DFT results

Q: What does ωB97M-V//ωB97X-D3(BJ) give for the gas-phase dissociative electron attachment e⁻ + dmbd → CH3C(CH2)C(CH2)2⁻ + H (parent molecule: 2,3-dimethyl-1,3-butadiene) (remark: not checked against measurements)?
A: The thermodynamic threshold (T = 0 K) is 3.18 eV.

Q: What does PBE0-D3(BJ)//ωB97X-D3(BJ) give for the gas-phase dissociative ionization e⁻ + AsCl2(NHtBu) → AsCl2⁺ + NHtBu + 2 e⁻ (remark: not checked against measurements)?
A: The thermodynamic threshold (T = 0 K) is 11.40 eV.

Q: What does r2SCAN-D4//ωB97X-D3(BJ) give for the gas-phase dissociative electron attachment e⁻ + W(NtBu)2(NMe2)2 → W(NtBu)(NMe2)2⁻ + NtBu (remark: not checked against measurements)?
A: The thermodynamic threshold (T = 0 K) is 5.16 eV.

Q: What does CCSD(T)//ωB97X-D3(BJ) give for the electron-induced dipolar dissociation of gaseous SnHF2 into H⁻ and SnF2⁺ (remark: not checked against measurements)?
A: The thermodynamic threshold (T = 0 K) is 11.21 eV.

Q: What does PBE0-D3(BJ)//ωB97X-D3(BJ) give for the gas-phase dissociative ionization e⁻ + SbI → Sb + I⁺ + 2 e⁻ (remark: not checked against measurements)?
A: The thermodynamic threshold (T = 0 K) is 12.55 eV.

Task: estimate the CCSD(T)//ωB97X-D3(BJ) result for the gas-phase DEA channel FeH(CO) + e⁻ → FeH⁻ + CO (remark: not checked against measurements).
Answer: thermodynamic threshold (T = 0 K) 0.61 eV

Q: What does ωB97M-V//ωB97X-D3(BJ) give for the electron-induced dipolar dissociation of gaseous SnCl(NH2) into Cl⁻ and Sn(NH2)⁺ (remark: not checked against measurements)?
A: The thermodynamic threshold (T = 0 K) is 7.10 eV.

Q: What does r2SCAN-D4//ωB97X-D3(BJ) give for the gas-phase dissociative electron attachment e⁻ + CF2=CFCH=CH2 → CH2CHCCF2 + F⁻ (parent molecule: 1,1,2-trifluoro-1,3-butadiene) (remark: not checked against measurements)?
A: The thermodynamic threshold (T = 0 K) is 1.37 eV.

Task: estimate the PBE0-D3(BJ)//ωB97X-D3(BJ) result for the gas-phase dissociative electron attachment e⁻ + GeH3Br → GeH2Br + H⁻ (remark: not checked against measurements).
Answer: thermodynamic threshold (T = 0 K) 2.76 eV

Q: What does CCSD(T)//ωB97X-D3(BJ) give for the gas-phase dissociative electron attachment e⁻ + GeMe2(OMe) → GeMe2⁻ + OCH3 (remark: not checked against measurements)?
A: The thermodynamic threshold (T = 0 K) is 2.19 eV.

Task: estimate the B2GP-PLYP-D3(BJ)//ωB97X-D3(BJ) result for the fragmentation of gaseous SnCl3(OAc) into SnCl3 and OAc⁻ upon electron capture (remark: not checked against measurements).
Answer: thermodynamic threshold (T = 0 K) 0.42 eV

Q: What does r2SCAN-D4//ωB97X-D3(BJ) give for the gas-phase dissociative ionization e⁻ + IrCp(C4H6) → IrCp + 1,3-C4H6⁺ + 2 e⁻ (ligand: butadiene) (remark: not checked against measurements)?
A: The thermodynamic threshold (T = 0 K) is 13.32 eV.

Q: What does ωB97M-V//ωB97X-D3(BJ) give for SiH2Br⁻ formation by electron attachment to gas-phase SiH2BrI with loss of a neutral iodine atom (remark: not checked against measurements)?
A: The thermodynamic threshold (T = 0 K) is 1.03 eV.

Task: estimate the PBE0-D3(BJ)//ωB97X-D3(BJ) result for the gas-phase dissociative ionization e⁻ + Ru(O)H → RuH + O⁺ + 2 e⁻ (remark: not checked against measurements).
Answer: thermodynamic threshold (T = 0 K) 18.62 eV

Task: estimate the ωB97M-V//ωB97X-D3(BJ) result for the gas-phase DEA reaction e⁻ + CuBr → Cu⁻ + Br (remark: not checked against measurements; includes a large, rough spin-orbit shift).
Answer: thermodynamic threshold (T = 0 K) 2.17 eV

Q: What does CCSD(T)//ωB97X-D3(BJ) give for the H⁺ + Ta + 2e⁻ channel in the electron ionization of gas-phase TaH (remark: not checked against measurements; a ground state's spin is unsure; an atom's spin-orbit lowering may be too small)?
A: The thermodynamic threshold (T = 0 K) is 15.96 eV.